Calculated properties

Task: estimate the LAK on r²SCAN geometries result for an O atom (neighbours Zn at 1.92 Å (which has 3 O), Zn at 1.95 Å (4 O), Zn at 2.05 Å (5 O), In at 2.16 Å (6 O); 2.74 Å from the defect) at interstitial H (charge -1; as H on metal; nearest metals Zn at 1.7 Å, In at 1.8 Å, Ga at 2.5 Å, Zn at 3.3 Å and Zn at 3.3 Å) in amorphous phase of InGaZnO4 (270 K/ps quench) (remark: such values missed their lab check; a learned potential made the glass; usually not the lowest form at this charge; the sign means little, as η is near 1).
Answer: ¹⁷O C_Q 2.05 MHz and EFG tensor asymmetry 0.92